When monoclinic NpO8P2Yb in C2 is calculated with HSE06, the theoretical band gap is 0.62 eV.
When orthorhombic AlMgScZn in Pmmm is calculated with r2SCAN, the width of hyperbolic range is 0.00 eV and the mean interband ε2 from 800 to 2500 nm is 25.